DFT results

* tetragonal Pt3Ta (space group #123): DFT-PBEsol single-crystal elastic constant C13 204.7 GPa, single-crystal elastic constant C33 426.2 GPa, single-crystal elastic constant C44 119.8 GPa, ħω_p (directional average) 6.932 eV, free-carrier plasma energy in the ab plane 7.834 eV, Drude plasma energy ħω_p along the c axis 4.625 eV
* tetragonal RhPt2 (space group #139): r2SCAN+rVV10 electronic density of states near the Fermi level (within about 0.2 eV) 1.836 states/eV per atom, Fermi-surface average of vF 3.740 10⁵ m/s